First-principles data

With DFT-r2SCAN, we obtain for Pd2Be3B (P63/mmc) a net magnetic moment μ of 0.00 μB per atom.
Calculations on Y2BiThO4 (No. 123) with DFT-r2SCAN yield a mass per unit volume of 7.78 g/cm³, a formation energy with respect to competing phases of 18 meV atom⁻¹, a cohesive energy E_c of 6.87 eV per atom and a density of states at the Fermi level of 0.08 per eV per atom.
Calculations on NaAg2Tl (No. 51) with DFT-r2SCAN yield a G-modulus of 13 GPa and a Young modulus of 36 GPa.
With DFT-r2SCAN, we obtain for the ScAlTeO6(10-11) surface (No. 149) (remark: may be polar) a surface formation energy of 1.51 J m-2.
With r2SCAN, for the best-conducting or the mean polarisation, we obtain for Hf3N4H (No. 99) an energy of the lowest-lying plasmon mode for the most conducting or the mean polarization of 1.82 eV.
With strained cells' stresses (r2SCAN), we obtain for BeGeN2 (No. 92) a P-wave modulus (AMSET input) of 369 GPa.
Calculations on AgAuAs2Te2 (No. 5) with AMSET without the carriers' screening of phonons (r2SCAN's bands fitted to HSE06's, with spin-orbit coupling) yield a Seebeck coefficient calculated with AMSET at 600 K and a hole concentration of 10¹⁹ cm⁻³ of 440 uV/K and a polar optical phonon scattering rate of holes in the pure crystal at 600 K of 16.6 per ps.
With DFT-r2SCAN, we obtain for Cd2In3 (No. 220) a net magnetic moment μ of 0.00 μB per atom.
With DFT-r2SCAN, we obtain for Ag3TaTe4 (No. 215) a mass per unit volume of 6.29 g/cm³, a formation energy with respect to competing phases of -51 meV atom⁻¹ and a cohesive energy E_c of 3.48 eV per atom.
Calculations on Sr4V2O4(Se2O5)(SeO3)4 (No. 43) with r2SCAN, static, by perturbation theory yield a maximum static SHG coefficient for parallel polarizations of 3.88 pm/V and a powder-averaged static SHG coefficient of 1.83 pm/V.
With r2SCAN+rVV10, we obtain for KLi2Al3AsP3 (No. 44) a V/N of 20.0 Å^3/atom.
Calculations on CaFe2Co2 (No. 139) with DFT-r2SCAN yield a V/N of 15.4 Å^3/atom.